DFT (LDA) predicts that Ge2ZnO3 [P4mm] has a mean electron mass of 0.46 electron masses.
DFT-PBEsol predicts that HfZr2Ni3Al3 [Amm2] has a density of states within about 0.2 eV of the Fermi level of 0.491 states/eV per atom.
DFT-PBEsol gives La1 Na1 O6 Zr2 [Fm-3m, No. 225] an energy relative to the Cm structure of 108.0 meV/atom.
rigid-ion Morse (force field) gives O2 Sn1 [P6_222, No. 180] (remark: without LO-TO splitting) a top optical phonon of 902 cm⁻¹. When O2 Sn1 (rutile, P42/mnm) is measured, the highest zone-centre phonon is 776 cm⁻¹ (B2g Raman).
DFT-PBE predicts that Ge1 Ni3 Pd1 Si3 [Pm, No. 6] has a volume of 13.3 Å³ per atom.
HSEsol gives a free-standing 2D crystal of Bi2 Ge1 Te4 (+1% biaxial strain in its plane) a calculated smallest direct gap of 0.871 eV.
DFT (LDA) gives a free-standing 2D crystal of Br1 I7 Pb2 Sn2 (+1% biaxial strain in its plane) (remark: doubtful) an electron affinity of 4.49 eV.
MACE-MPA-0 (machine-learned potential) gives Fe3 Ni3 Si2 [Pmmm, No. 47] (-1% biaxial strain in the (100) plane) a volume of 11.2 Å³ per atom.
SevenNet-l3i5 (machine-learned potential) predicts that Co1 Cu3 [Pmmm, No. 47] has a lowest optical phonon at the zone centre (negative if imaginary) of 105.2 cm⁻¹.
DFT (LDA) gives Hf5CN4 [R-3m] a density of states within about 0.2 eV of the Fermi level of 0.294 states/eV per atom.
DFT-PBE predicts that Cd1 Hg1 Te2 [P1, No. 1] has a calculated band gap of 0.34 eV.
DFT-PBE predicts that antifluorite K2SnCl6 (+1.5% biaxial strain in the (001) plane) has a density of 2.501 g/cm³, a mean distance to the nearest neighbour of 2.724 Å, a shortest distance from Cl to its first shell of neighbours of 2.460 Å, a longest distance from Cl to its first shell of neighbours of 2.473 Å and a strain normal to the (001) plane of -1.543 %. In the lab, unstrained K2SnCl6 (cubic, Fm-3m) shows a density of 2.71 g/cm³.
r2SCAN+D3(BJ) gives α-BeCl2 [Ibam, No. 72] (+4.5% uniaxial strain along [001], other dimensions held) a mean distance to the nearest neighbour of 2.044 Å, a shortest distance from Be to its first shell of neighbours of 2.044 Å and a longest distance from Be to its first shell of neighbours of 2.044 Å.
PBE+D3(BJ) gives Sc2 Se3 [R-3m, No. 166] a calculated band gap of 0.99 eV. When Sc2 Se3 (Fddd) is measured, the band gap is 2.13 eV.
PET-OMat-S (machine-learned potential) gives perovskite CsCdF3 (+2% biaxial strain in the (001) plane) a volume of 19.5 Å³ per atom.
DFT-PBEsol gives Ge1 N4 Sn1 Zn2 [Pc, No. 7] a mean electron mass of 0.11 electron masses.
DFT (r2SCAN) predicts that LaRu2Ge2 [I4/mmm] has a density of states within about 0.2 eV of the Fermi level of 0.405 states/eV per atom.
PET-OMAD-S (machine-learned potential) predicts that gray antimony (Sb) has an elastic constant C44 of 31.48 GPa. Experiment gives it a C44 of 39.3 GPa (single crystal, 295 K).
DFT-PBEsol predicts that hexagonal Laves phase TaCr2 (at 5 GPa) has a lattice constant a of 4.809 Å, a lattice constant c of 7.918 Å, a density of 11.94 g/cm³, a mean distance to the nearest neighbour of 2.520 Å, a shortest distance from Cr to its first shell of neighbours of 2.357 Å and a longest distance from Cr to its first shell of neighbours of 2.451 Å. In the lab, TaCr2 (C14, P63/mmc) at ambient pressure shows a density of 11.2 g/cm³. In the lab, TaCr2 (C14, P63/mmc) at ambient pressure shows a = 4.95 Å.
DFT (r2SCAN) gives ThB6 [Pm-3m] (-1.6% biaxial strain in the (001) plane) a density of states within about 0.2 eV of the Fermi level of 0.206 states/eV per atom, an energy relative to the unstrained cell of 9.229 meV/atom and a mean in-plane stress, positive in tension of -9.713 GPa.
DFT-PBEsol predicts that FePI [Pmn21] (+2% uniaxial strain along [010]) has a lowest optical phonon at the zone centre (negative if imaginary) of 108.9 cm⁻¹.
PBE+D3(BJ) predicts that Au2 C1 Na4 S1 [Amm2, No. 38] (remark: doubtful) has a density of states within about 0.2 eV of the Fermi level of 0.046 states/eV per atom.
DFT (r2SCAN) predicts that cubic Sc2O3 [Ia-3, No. 206] has a mean electron mass of 1.11 electron masses.
DFT-PBEsol gives Co4 Mn5 Ni1 [P4/mmm, No. 123] a density of 8.398 g/cm³, a mean distance to the nearest neighbour of 2.442 Å, a lattice constant a of 2.825 Å, a lattice constant c of 14.10 Å and a mean distance from the Mn site to its 8 nearest neighbours of 2.445 Å.